DFT results

We ran mBJ on a neutral titanium-site vacancy (site 1 of 2) in ordered Sr0.5Ca0.5TiN2 in P4mm (32-atom cell) (remark: doubtful) and found that its net spin moment of the cell is 4 μB.
We ran r2SCAN meta-GGA on Zr substituting for Ca in CaYAuSn in F-43m (25% Zr) and found that its lattice constant a is 7.361 Å, its mean distance from the doped site to its 8 nearest neighbours is 3.017 Å and its change in volume per atom is -1.745 %.
We ran DFT (PBEsol) on ordered Ga6Te0.5Se2.5S2 in P2/m and found that its mean distance from Se to its 6 nearest neighbours is 2.721 Å and its mean distance from Te to its 6 nearest neighbours is 2.808 Å.
When ordered Cd0.4Hg0.6Se0.4S0.6 in Cm is calculated with DFT (PBEsol), the lattice constant a is 7.302 Å, the lattice constant b is 4.225 Å, the lattice constant c is 17.41 Å, the density is 6.748 g/cm³, the mean distance to the nearest neighbour is 2.557 Å and the mean distance from S to its 4 nearest neighbours is 2.554 Å.
We ran TASK on a NaBeSb(11-20) slab in P63/mmc (6.2 Å film) and found that its calculated smallest direct gap is 1.918 eV.
When a neutral germanium-site vacancy (site 3 of 9) in ordered Sn0.4375Ge0.5625 in P3m1 (48-atom cell, Ge-rich) is calculated with PET-OMat-S (machine-learned potential), the defect formation energy is 1.49 eV.
When a bromine-for-oxygen substitution in 2H-barium nickelate (5.56% Br) is calculated with DFT (PBEsol), the net spin moment of the cell is 1 μB and the largest spin moment on one atom is 0.300 μB.
When a neutral platinum-site vacancy in MnFe2Pt2Ni5 in C2/m (30-atom cell) is calculated with HSEsol, the density of states within about 0.4 eV of the Fermi level is 0.299 states/eV per atom, the spin polarisation near the Fermi level is -34.88 %, the net spin moment of the cell is 45.58 μB and the largest spin moment on one atom is 3.942 μB.
When a neutral Bi-on-P antisite in Sc4PAsBi2 in P2/m (32-atom cell) is calculated with DFT (PBEsol), the density of states within about 0.4 eV of the Fermi level is 0.378 states/eV per atom.
We ran r2SCAN meta-GGA on ZrHf2Se6 in P-31m and found that its hole mass (harmonic mean over directions) is 0.546 m_e.
When the (100) surface of Ti6CoCu in I4/mmm (6.3 Å film) is calculated with HSE06 hybrid DFT, the work function is 3.81 eV.
We ran DFT (PBEsol) on Ba2Pb6Se5S3 in I4/mmm and found that its volume is 29.2 Å³ per atom.